Simulation summary

crystal; space group; case; theory; result
TaGeSi; I4mm; -2% uniaxial strain along [110]; GGA-PBE; "lattice constant a 3.311 Å; lattice constant c 8.427 Å; density 10.13 g/cm³; mean distance to the nearest neighbour 2.696 Å; shortest distance from Si to its first shell of neighbours 2.687 Å; longest distance from Si to its first shell of neighbours 2.853 Å"
Ga₃Ta; I4/mmm; at 6 GPa; r²SCAN; density of states within about 0.2 eV of the Fermi level 0.138 states/eV per atom
SnMgLi₂; Fm3̄m; on the lattice of Li2MgPb; MS2; calculated band gap 0.00 eV
Ca2ZrSnO6; P4/mmm; on the lattice of Sr2ZrSnO6; GGA-PBEsol; mean electron effective mass 0.32 electron masses
ZrHfO₄; P4/mmm; -; GGA-PBEsol; calculated band gap 3.33 eV
TiZrPb₂O₆; I4/m; +1.5% biaxial strain in the (001) plane; LDA; volume 12.9 Å³ per atom
TiCrN₂; P4/mmm; +1.2% uniaxial strain along [001]; r²SCAN; volume 9.4 Å³ per atom
In₂SeS; P3̄m1; +1% biaxial strain in the (0001) plane; MACE-MPA-0+D3(BJ) (machine-learned potential); "energy relative to the unstrained cell 1.668 meV/atom; mean in-plane stress, positive in tension 0.908 GPa"